First-principles data

Mg₃Pd₂AuGa₃ intermetallic in P6̄2m
functional: DFT (r2SCAN)
lattice constant a: 7.353 Å
lattice constant c: 3.231 Å
density: 7.595 g/cm³
mean distance to the nearest neighbour: 2.683 Å

hafnium zirconium molybdenum nitride (HfZr₂MoN₄) in P3m1
functional: DFT (r2SCAN)
density of states within about 0.2 eV of the Fermi level: 0.518 states/eV per atom

barium calcium fluoride (BaCaF₂) in R3̄m, -0.8% [112̄0] uniaxial strain
functional: DFT-PBEsol
volume: 25 Å³/atom

WMoRh₂ intermetallic in Pmm2
functional: rSCAN
calculated band gap: 0.0 eV

KFePb2O6 in R3
functional: optPBE-vdW
remark: not the ground state
formation energy: -1.3 eV/atom

P1 Se2 in C2
functional: vdW-DF-cx
remark: doubtful: it relaxed to a cell whose proportions differ from the given one's by over 8%
volume: 24 Å³/atom

Mn in R3̄m, +2% equibiaxial strain in (0001)
functional: DFT (LDA)
density of states within about 0.2 eV of the Fermi level: 1.453 states/eV per atom
mean Fermi velocity: 2.884 10⁵ m/s
energy relative to the unstrained cell: 15.34 meV/atom
mean in-plane stress, positive in tension: 11.75 GPa

Zn5STe4 in R3m, +3.38% shear strain between [11-20] and [0001]
functional: PET-MAD-S 1.6 (machine-learned potential)
energy relative to the unstrained cell: 2.209 meV/atom
shear stress: 0.777 GPa

barium strontium lithium antimonide (BaSr₃Li₄Sb₄) in C2/m
functional: BLYP
formation energy: -1.1 eV/atom

Br1 I5 K1 Na2 Y1 in P1, in the Na₂YAgI₅Br lattice
functional: hybrid DFT (HSE06)
calculated band gap: 4.4 eV

B1 Ga5 In1 Sb7 in R3m
functional: DFT (r2SCAN)
remark: without LO-TO splitting
highest zone-center phonon: 545 cm-1

potassium magnesium tin sulfide (K₂MgSnS₄) in I4̄2m
functional: MACE-MPA-0 (machine-learned potential)
shear modulus (Hill average): 14.08 GPa
Young's modulus (Hill average): 35.72 GPa
elastic constant C11: 45.89 GPa
elastic constant C12: 16.43 GPa
elastic constant C13: 7.65 GPa
elastic constant C33: 79.02 GPa